First-principles data

| formula | space group | case | functional | remark | result |
|---|---|---|---|---|---|
| monoclinic TlNbOBr4 | C2, No. 5 | [010]–[100] shear strain: +3.6% | r2SCAN+rVV10 | - | theoretical minimum vertical band gap 1.573 eV |
| NbTi2CN2 | Amm2 | - | SevenNet-0 (machine-learned potential) | - | heat of formation -1.0 eV/atom |
| hexagonal iridium silicide IrSi2 | P-62m, No. 189 | at the lattice parameters of IrGa2 | DFT (r2SCAN) | - | DOS within ~0.2 eV of EF 0.582 states/eV per atom |
| Mg2Cd3SSe4 | R3m | +0.75% biaxial strain in the (0001) plane | vdW-DF2 | - | mean atomic volume 30 A^3/atom |
| MgZnCuInS4 | I-4 | +6.75% shear strain between [001] and [110] | DFT (r2SCAN) | - | average nearest-neighbor distance 2.352 Å; minimum first-shell distance around S 2.310 Å; distance from S to its farthest first-shell neighbor 2.495 Å |
| orthorhombic sodium bismuth zirconium oxide NaBiZr2O6 | Imm2, No. 44 | - | r2SCAN+D3(BJ)-ATM | - | mean atomic volume 13 A^3/atom |
| rhombohedral magnesium beryllium zinc telluride MgBe2Zn2Te5 | R3m, No. 160 | - | PET-OMAD-S (machine-learned potential) | - | heat of formation -0.4 eV/atom |
| cubic Mg-Sc-Co compound MgScCo4 | F-43m, No. 216 | - | DFT (r2SCAN) | - | magnetic moment 0.9 μ_B/atom |
| Y2ScPt6Pd3 | C2/m | - | DFT-PBEsol | without LO-TO splitting | highest optical phonon frequency at Γ 226 1/cm |
| Ba2TlSbO6 | I4/m | - | SevenNet-0 (machine-learned potential) | - | minimum optical phonon frequency ω_min at the Γ point (imaginary modes negative) 44.51 1/cm |
| trigonal Pt-Au compound Pt3Au2 | P-3m1, No. 164 | - | EAM (force field) | without LO-TO splitting | highest optical phonon frequency at Γ 152 1/cm |
| Ir2Cd3 | P-3m1 | - | hybrid DFT (HSE06) | - | theoretical E_gap 0.0 eV |
| tetragonal Mo-Zn compound MoZn3 | P4/mmm, No. 123 | - | DFT-PBEsol | without LO-TO splitting | highest optical phonon frequency at Γ 230 1/cm |
| tetragonal scandium sodium fluoride ScNaF4 | P4/mmm, No. 123 | - | DFT (r2SCAN) | doubtful | harmonic average of the effective mass of holes over crystal directions 2.227 m_0 |
| cubic HfTi3CN3 | Pm-3m, No. 221 | - | r2SCAN+rVV10 | doubtful: it includes the strain energy of another functional's geometry | heat of formation -1.8 eV/atom |
| HfTi2SiC4 | P3m1 | +0.8% biaxial strain in the (0001) plane | r2SCAN+D3(BJ)-ATM | - | theoretical E_gap 1.0 eV |
| Cs2LiAlCl6 | Fm-3m | +1.5% biaxial strain in the (111) plane | DD-r2SCANH | - | theoretical minimum vertical band gap 7.287 eV |
| monoclinic In4Al3P6As | Cm, No. 8 | at the lattice parameters of In4Al3P6Sb | DFT-PBEsol | - | minimum optical phonon frequency ω_min at the Γ point (imaginary modes negative) 57.04 1/cm |
| trigonal Ta-W-Ti compound Ta3W2Ti | P3m1, No. 156 | - | PET-MAD-S 1.6 (machine-learned potential) | - | mean atomic volume 17 A^3/atom |
| tetragonal Ti-Sn compound Ti3Sn | I4/mmm, No. 139 | - | SOGGA | doubtful | Drude ħω_p (c-axis component) 3.026 eV; (ρλ)_c 13.49 10⁻¹⁶ Ω m² |
| trigonal AlB2P3 | P3m1, No. 156 | under 8 GPa pressure | PET-OMAD-S (machine-learned potential) | without LO-TO splitting | highest optical phonon frequency at Γ 780 1/cm |
| C | Fd-3m | +3% shear strain between [110] and [001] | SCC-DFTB (tight binding) | - | energy relative to the unstrained structure 10.08 meV/atom; stress in shear 19.13 GPa |
| orthorhombic ordered Mg0.6Cd0.4O | Immm, No. 71 | - | hybrid DFT (HSE06) | - | theoretical E_gap 2.8 eV |
| CuNiSb2 | P-3m1 | - | DFT (r2SCAN) | - | heat of formation -0.1 eV/atom |